DFT results

1. clean vicinal Si(001)-2×1 with rebonded SB steps, reaction SiHCl3(g) → SiCl3* + H* (dissociative adsorption) at two neighbouring rebonded atoms at a step's foot (bare Si and bare Si), cell cross-section 4.73 nm² parallel to the surface: RPBE//r²SCAN+rVV10 (remark: not checked against measurements; the steps were kept buckled, though a level form with spins is lower in some methods) adsorption energy of the reactant before it reacts (negative values mean binding) 0.22 eV
2. low-cristobalite SiO₂(101) carrying 4.9 single (Q³) SiOH groups per 100 Å², reaction O-H* + InCl3 → O-InCl2* + HCl (first ligand exchange), calculated in a cell of 1.63 square nanometers: rev-vdW-DF2//r²SCAN+rVV10 (remark: not checked against measurements) ΔE_ads of the pre-reaction complex (negative when bound) -1.15 eV, reaction energy from separated reactants to separated products -0.12 eV, energy of reaction ΔEr at the most favourable site studied (reactants and products both separated) -0.25 eV, energy of the adsorbed products relative to the separated reactants, prior to desorption -0.56 eV, ΔE for desorption of the volatile product 0.44 eV